Relaxed structures from a DFT study of cyclo[CCH(O)CH2CH2CHCHCH2CH2] adsorbed on Rh(100)

They can include metastable forms and reference structures, such as a clean host or a free molecule. Learned potentials proposed many of the starting structures, and made any amorphous part.

A slab (C8H11ORh80), relaxed in rev-vdW-DF2 with the first 48 atoms held:
100
Lattice="10.7803 0 0 0 10.7803 0 0 0 25" pbc="T T F"
Rh 0 0 6
Rh 2.695 0 6
Rh 5.39 0 6
Rh 8.085 0 6
Rh 0 2.695 6
Rh 2.695 2.695 6
Rh 5.39 2.695 6
Rh 8.085 2.695 6
Rh 0 5.39 6
Rh 2.695 5.39 6
Rh 5.39 5.39 6
Rh 8.085 5.39 6
Rh 0 8.085 6
Rh 2.695 8.085 6
Rh 5.39 8.085 6
Rh 8.085 8.085 6
Rh 1.347 1.347 7.906
Rh 4.043 1.347 7.906
Rh 6.738 1.347 7.906
Rh 9.433 1.347 7.906
Rh 1.347 4.043 7.906
Rh 4.043 4.043 7.906
Rh 6.738 4.043 7.906
Rh 9.433 4.043 7.906
Rh 1.347 6.738 7.906
Rh 4.043 6.738 7.906
Rh 6.738 6.738 7.906
Rh 9.433 6.738 7.906
Rh 1.347 9.433 7.906
Rh 4.043 9.433 7.906
Rh 6.738 9.433 7.906
Rh 9.433 9.433 7.906
Rh 0 0 9.811
Rh 2.695 0 9.811
Rh 5.39 0 9.811
Rh 8.085 0 9.811
Rh 0 2.695 9.811
Rh 2.695 2.695 9.811
Rh 5.39 2.695 9.811
Rh 8.085 2.695 9.811
Rh 0 5.39 9.811
Rh 2.695 5.39 9.811
Rh 5.39 5.39 9.811
Rh 8.085 5.39 9.811
Rh 0 8.085 9.811
Rh 2.695 8.085 9.811
Rh 5.39 8.085 9.811
Rh 8.085 8.085 9.811
Rh 6.726 1.343 11.733
Rh 9.443 1.36 11.736
Rh 1.351 4.045 11.733
Rh 4.028 4.025 11.738
Rh 6.74 4.042 11.717
Rh 9.444 4.038 11.731
Rh 4.05 6.733 11.712
Rh 6.742 6.737 11.711
Rh 9.435 6.741 11.718
Rh 1.358 6.751 11.729
Rh 1.358 9.438 11.748
Rh 4.036 9.442 11.745
Rh 6.729 9.445 11.73
Rh 9.424 9.437 11.722
Rh 1.371 1.33 11.758
Rh 4.022 1.344 11.755
Rh 5.404 2.716 13.541
Rh 8.071 2.702 13.546
Rh 2.706 5.4 13.539
Rh 5.393 5.389 13.545
Rh 8.084 5.396 13.548
Rh 10.774 5.408 13.538
Rh 5.421 8.057 13.528
Rh 8.088 8.088 13.545
Rh 10.756 8.077 13.549
Rh 5.421 0.011 13.592
Rh 10.772 0.029 13.59
Rh 2.751 2.693 13.625
Rh 10.711 2.721 13.608
Rh 2.696 8.037 13.557
Rh 8.091 10.779 13.55
Rh 2.665 10.688 13.941
O 1.325 2.652 15.132
C 1.088 0.207 15.263
H 3.984 8.655 15.488
H 5.095 10.673 15.471
C 3.965 0.008 15.63
H 0.276 9.02 15.668
C 3.305 9.51 15.695
C 1.202 1.526 15.999
H 4.153 2.088 15.99
C 0.85 9.812 16.206
C 3.753 1.21 16.534
H 0.253 1.676 16.561
H 2.074 8.097 16.737
C 2.182 9.19 16.663
C 2.339 1.531 17.039
H 0.216 10.116 17.06
H 4.408 1.093 17.42
H 2.358 2.537 17.489
H 2.462 9.548 17.67
H 2.049 0.84 17.844

A slab (C8H11ORh80), relaxed in rev-vdW-DF2 with the first 48 atoms held:
100
Lattice="10.7803 0 0 0 10.7803 0 0 0 25" pbc="T T F"
Rh 0 0 6
Rh 2.695 0 6
Rh 5.39 0 6
Rh 8.085 0 6
Rh 0 2.695 6
Rh 2.695 2.695 6
Rh 5.39 2.695 6
Rh 8.085 2.695 6
Rh 0 5.39 6
Rh 2.695 5.39 6
Rh 5.39 5.39 6
Rh 8.085 5.39 6
Rh 0 8.085 6
Rh 2.695 8.085 6
Rh 5.39 8.085 6
Rh 8.085 8.085 6
Rh 1.347 1.347 7.906
Rh 4.043 1.347 7.906
Rh 6.738 1.347 7.906
Rh 9.433 1.347 7.906
Rh 1.347 4.043 7.906
Rh 4.043 4.043 7.906
Rh 6.738 4.043 7.906
Rh 9.433 4.043 7.906
Rh 1.347 6.738 7.906
Rh 4.043 6.738 7.906
Rh 6.738 6.738 7.906
Rh 9.433 6.738 7.906
Rh 1.347 9.433 7.906
Rh 4.043 9.433 7.906
Rh 6.738 9.433 7.906
Rh 9.433 9.433 7.906
Rh 0 0 9.811
Rh 2.695 0 9.811
Rh 5.39 0 9.811
Rh 8.085 0 9.811
Rh 0 2.695 9.811
Rh 2.695 2.695 9.811
Rh 5.39 2.695 9.811
Rh 8.085 2.695 9.811
Rh 0 5.39 9.811
Rh 2.695 5.39 9.811
Rh 5.39 5.39 9.811
Rh 8.085 5.39 9.811
Rh 0 8.085 9.811
Rh 2.695 8.085 9.811
Rh 5.39 8.085 9.811
Rh 8.085 8.085 9.811
Rh 6.729 1.335 11.735
Rh 9.432 1.347 11.721
Rh 1.352 1.36 11.735
Rh 6.729 4.046 11.718
Rh 9.428 4.05 11.709
Rh 1.351 4.051 11.732
Rh 1.355 6.737 11.728
Rh 4.051 6.742 11.739
Rh 6.727 6.748 11.737
Rh 9.434 6.745 11.72
Rh 1.349 9.443 11.749
Rh 4.036 9.439 11.732
Rh 6.747 9.433 11.732
Rh 9.441 9.438 11.732
Rh 4.042 1.325 11.751
Rh 4.022 4.02 11.753
Rh 8.108 0.007 13.544
Rh 5.412 2.7 13.55
Rh 8.075 2.7 13.543
Rh 10.731 2.734 13.522
Rh 8.089 5.388 13.549
Rh 10.779 5.403 13.546
Rh 8.099 8.079 13.541
Rh 10.766 8.074 13.546
Rh 5.414 0.035 13.6
Rh 0.026 0.053 13.617
Rh 2.711 2.711 13.606
Rh 2.685 5.406 13.561
Rh 5.392 5.372 13.553
Rh 5.4 8.005 13.626
Rh 2.728 8.111 13.613
Rh 2.676 0.017 13.789
O 5.3 9.405 15.125
C 2.846 9.335 15.232
H 1.962 2.264 15.305
C 2.108 1.135 15.504
C 0.735 0.546 15.58
H 1.059 8.184 15.566
H 10.723 1.284 15.822
H 5.005 0.716 16.007
C 4.154 9.541 15.978
C 1.646 8.976 16.105
H 10.391 9.69 16.414
C 0.633 10.096 16.459
C 4.282 0.165 16.637
C 3.015 1.018 16.747
H 4.249 8.748 16.749
H 3.345 2.034 17.016
H 2.001 8.477 17.026
H 0.786 10.403 17.511
H 4.745 0.066 17.632
H 2.405 0.668 17.595
